Formula; Symmetry; Functional; Computed band gap [eV]; experiment
HfKIO6; P4/nmm, #129; HSE06 hybrid DFT; 3.72; -
SrO2 (strontium peroxide); I4/mmm, #139; HSE06 hybrid DFT; 4.60; -
ordered Cs0.75Rb0.25Br; Im-3m, #229; HSEsol; 5.37; -
RbF3; R-3m; DD-r2SCANH with spin-orbit coupling; 7.61; -
Y2Li3AsP2; R-3m, #166; HSE06 hybrid DFT; 0.10; -
Na2GeRuO6; P1, #1; r2SCAN meta-GGA; 0.69; -
Be2BPN4; I-42m; r2SCAN meta-GGA; 4.03; -
ZrBeSi2; P4/nmm; DFT (PBE); 0.00; -
Tl2LiCsCl6; F-43m, #216; rev-vdW-DF2; 1.49; -
Ti7F27; C2, #5; r2SCAN+U; 1.56; -
GdCl3; Cmcm; HSE06 hybrid DFT; 4.72; -
AlGaTe3; Pcca, #54; HSE06 hybrid DFT; 1.90; -
LuCl3 (lutetium chloride); R-3c, #167; r2SCAN+rVV10; 5.17; -
orthorhombic perovskite strontium stannate; Pnma, #62; r2SCANh; 3.55; optical gap 4.06 eV (perovskite)
Ac2Ba4GeTe5; P-3m1, #164; r2SCAN+rVV10; 0.45; -
Al2Mg2Se3S2; P-3m1, #164; HSE06 hybrid DFT; 2.40; -
β-gallium oxyhydroxide; -; HSE06 hybrid DFT; 4.95; GaO(OH) (α, orthorhombic, Pnma): optical gap 5.27 eV (direct allowed, sol-gel film on quartz annealed at 300 C, UV-VIS absorption)
CuLa2KSe6; C2/c, #15; HSE06 hybrid DFT; 1.41; -
Ru2CsSe3; Cmcm, #63; r2SCANh; 1.01; -
P2I4NH3; P1, #1; HSE06 hybrid DFT; 2.86; -
CdAu2F8; I4/m; HSE06 hybrid DFT; 3.25; -
Pb2O(SO4) (monobasic lead sulfate); C2/m, #12; DD-r2SCANH with spin-orbit coupling; 5.22; -
LiAuGeO4; Imma; HSE06 hybrid DFT; 2.72; -
FeOCl (iron oxychloride); P4/nmm, #129; r2SCAN+U+rVV10; 2.22; FeOCl (Pmmn): band gap 1.9 eV